| Formula | Symmetry | Functional | Result |
|---|---|---|---|
| SnZn2Zr2 | P4/mbm, tetragonal | DFT (r2SCAN) | theoretical bandgap 0.00 eV |
| Ga4CaAs4 | P-3m1, trigonal | r²SCAN+rVV10 | volume per atom 22.6 Å3/atom |